Measurements on AlN (P63mc) find a bulk modulus of 210 GPa (wurtzite, 300 K, adiabatic, derived from single-crystal stiffnesses). wurtzite AlN (space group P6_3mc, #186) was studied in PBE+D3(BJ), where its bulk modulus equals 196 GPa.

Within EAM (force field), Ni3 Pd1 (space group R-3m, #166) is found to have a bulk modulus of 152 GPa.

Within PET-OMAD-S (machine-learned potential), Al1 Cu1 Te2 (space group R-3m, #166) is found to have a bulk modulus of 75 GPa.

InGa3Te2Se2 (space group P3m1) was studied in DFT-LDA, where its bulk modulus equals 30 GPa.

Within EAM (force field), Fe1 Ni2 (space group I4/mmm, #139) is found to have a bulk modulus of 278 GPa.

In experiments on unstrained N1 Ti1 (Fm-3m), the bulk modulus is 292 GPa. Within PET-OMat-S (machine-learned potential), N1 Ti1 (space group Fm-3m, #225) (on the lattice of HfN) is found to have a bulk modulus of 124 GPa.

cubic perovskite PbSnO3 (space group Pm-3m, #221) was studied in GGA-PBE, where its bulk modulus equals 142 GPa.

Mo1 O8 Ta2 (space group Cmmm, #65) was studied in PET-OMAD-S (machine-learned potential), where its bulk modulus equals 221 GPa.